Calculated properties

At the r2SCAN meta-GGA level, a (311)-oriented surface of TaCa$_6$O$_8$ (space group Fm$\bar{3}$m) shows a surface energy of 0.89 J/m2.